DFT results

| crystal | symmetry | method | CIELAB lightness | colour parameter a* | color parameter b* | CIELAB chroma C* |
|---|---|---|---|---|---|---|
| orthorhombic La3Rh2Cu2Si4 | #71 | r2SCAN | 72 | 1 | 1 | 2 |
| trigonal ScMg3Zn8 | #156 | r2SCAN | 85 | 1 | -2 | 2 |
| orthorhombic Zn3In | #63 | r2SCAN | 94 | -1 | -1 | 2 |
| HfInH | P-6m2 | r2SCAN | 73 | 3 | 3 | 5 |
| monoclinic La3Au4Sn2 | #12 | r2SCAN | 76 | 1 | 7 | 7 |
| monoclinic Sr4Pt2Bi5 | #10 | r2SCAN+rVV10 | 74 | 1 | -2 | 2 |
| cubic K2NiBr6 | #225 | r2SCAN+U+rVV10 | 42 | -12 | -12 | 17 |
| Mn5Si3-type Y5Si3 | - | r2SCAN | 73 | 2 | -2 | 3 |
| rhombohedral Li8CdGa2 | #166 | r2SCAN | 92 | -13 | 47 | 49 |
| EuIr2 | Fd-3m | r2SCAN | 87 | -2 | 5 | 6 |
| monoclinic Pd2Ag5Au5 | #12 | r2SCAN | 83 | 1 | 9 | 9 |
| tetragonal Hf3Mn2Rh | #123 | r2SCAN | 76 | 2 | 0.00 | 2 |
| orthorhombic ZrPTe | #71 | r2SCAN | 69 | 2 | -1 | 3 |
| orthorhombic ScMoGa | #74 | r2SCAN | 79 | -2 | 2 | 3 |
| tetragonal ordered Ta2.5Nb0.5Pt | #115 | r2SCAN | 83 | 0.00 | -3 | 3 |
| hexagonal Ti4CuC3 | #194 | r2SCAN | 75 | 2 | 1 | 2 |
| tetragonal Sr2Pd4PtGe3 | #115 | r2SCAN | 81 | -4 | 10 | 10 |
| orthorhombic Ba2Pd5Si4 | #69 | r2SCAN | 71 | 0.00 | 7 | 7 |
| monoclinic Sc4BiAsSe2 | #10 | r2SCAN | 65 | 1 | -1 | 2 |
| Rh6AuIn5 | Cmmm | r2SCAN | 78 | -1 | 5 | 5 |
| tetragonal La5Pt4AuAl15 | #107 | r2SCAN | 79 | 3 | 4 | 5 |
| rhombohedral SrPtAuIn | #160 | r2SCAN | 79 | 3 | 11 | 11 |
| hexagonal La3In3AlGe2 | #189 | r2SCAN | 79 | -2 | -4 | 4 |
| YNiC | P42/mmc | r2SCAN | 72 | -2 | 1 | 3 |
| monoclinic Ag8Zn2Al | #12 | r2SCAN | 90 | 6 | 12 | 13 |
| hexagonal barium rhodate (BaRhO3) | #194 | r2SCAN | 50 | -2 | -4 | 4 |
| tetragonal CaGaSn2 | #123 | r2SCAN | 91 | -1 | -1 | 1 |
| tetragonal YPtAu2 | #139 | r2SCAN | 77 | 2 | 3 | 4 |
| tetragonal BaMg2Pt2 | #139 | r2SCAN | 74 | -1 | 1 | 1 |
| RuB | P-6m2 | r2SCAN | 73 | 2 | 4 | 4 |
| Au5GaAl | Imma | r2SCAN | 91 | 0.00 | 7 | 7 |
| trigonal NiRhBi2 | #164 | r2SCAN | 77 | 7 | 0.00 | 7 |